DFT results

amorphous HfO2 with 6.7 OH per nm², reaction Si(nPr)Cl3 → Si(nPr)Cl2* + Cl* (Si(nPr)Cl3 = trichloro(propyl)silane), 1.19 nm² cell | r2SCAN+rVV10 (remark: one patch of a glass that a learned potential made; other bonds change too) | length of the new Si-O bond in the product 1.62 Å | length of the new Cl-Hf bond in the product 2.65 Å
amorphous SiO<sub>2</sub> surface bearing 4.1 OH groups per nm², reaction [C8H18O3P]* + Mo(CO)6 → [C8H18O3P]Mo(CO)5* + CO at a full inhibitor layer of octylphosphonic acid (bound by OctPO3H2 + OH* → PC8H18O3* + H2O; 4.1 per nm²), less one molecule per cell,, surface cell area 1.45 nm² | r2SCAN+rVV10 (remark: not checked against measurements; one patch of a glass that a learned potential made; the reference layer relaxed to a lower form; the slab has a lower form) | reaction energy (from the separated reactants to the adsorbed products) 1.15 eV
clean TiN(100), reaction Mo(CO)6 → Mo(CO)5* + CO* at a full inhibitor layer of thiophene (bound by thiophene → C4H3S* + ½ H2; 3.9 per nm²), in-plane cell area 1.78 nm², pressure of the gas 10 Pa | transition-state theory on r2SCAN+rVV10 (remark: not checked against measurements; from a constrained structure, not a true saddle; its electronic state is in doubt; the final products' energy is unknown; the inhibitors move aside, over an unknown barrier; with estimated vibrations) | log10 of the net rate per site in s⁻¹, ignoring competing reactions (150 °C) -26.3 | log10 of the net rate per site in s⁻¹, ignoring competing reactions (250 °C) -21.7 | log10 of the net rate per site in s⁻¹, ignoring competing reactions (350 °C) -18.5